The (1 0 0) facet of ordered In0.2Al0.8Sb in I-4 (14.8 Å slab) was studied in DFT-PBEsol, where its calculated band gap E_g equals 0.36 eV.
The (1 0 0) facet of SnAg5 in C2/m (9.5 Å slab) was studied in HISS, where its calculated band gap E_g equals 0.00 eV.
A film with its surfaces parallel to the (0001) planes of Ba (barium) (approx. thickness 14 Å, Ca instead of the outermost Ba) was studied in MS-PBEl, where its calculated band gap E_g equals 0.00 eV.
Within hybrid DFT (HSE06), SnAg6Au5 in Immm is found to have a calculated band gap E_g of 0.00 eV.
Pt6MoCr in P-6m2 was studied in vdW-DF-C09, where its calculated band gap E_g equals 0.00 eV.
Within hybrid DFT (HSE06), Li3AsSSe3 in Cm is found to have a calculated band gap E_g of 2.61 eV.
Within DFT-PBEsol, CuAgScY in P4mm is found to have a calculated band gap E_g of 0.00 eV.
Within hybrid DFT (HSE06), MnP-type molybdenum monoarsenide in Pnma is found to have a calculated band gap E_g of 0.00 eV.